monoclinic MnTi₂O₁₀P₂ (space group P2₁/c, No. 14); r2SCAN+U; B0: 99 GPa
monoclinic ZnC₂O₄N₄H₆ (space group Pc, No. 7); r2SCAN+rVV10; B0: 30 GPa
Nb12O29 (space group C2/m); r²SCAN; B0: 169 GPa
PbBPO5 (space group P3121); r²SCAN; B0: 102 GPa
orthorhombic Pt₃La₂Si₅ (space group Ibam, No. 72); r²SCAN; B0: 141 GPa
rhombohedral AlInMnS₄ (space group R3m, No. 160); r2SCAN+rVV10; B0: 41 GPa
VReO4 (space group C2/m); r²SCAN; B0: 260 GPa
rhombohedral TiFeBiSrO₆ (space group R3, No. 146); r2SCAN+U; B0: 122 GPa
orthorhombic Na₂SiO₃ (space group Cmc2₁, No. 36); r2SCAN+rVV10; B0: 71 GPa
monoclinic SnLiF₃ (space group P2₁/c, No. 14); r2SCAN+rVV10; B0: 26 GPa
CaZr3O (space group Cmcm); r²SCAN; B0: 73 GPa
tetragonal Zn₂SiO₄ (space group I4̄2d, No. 122); r²SCAN; B0: 150 GPa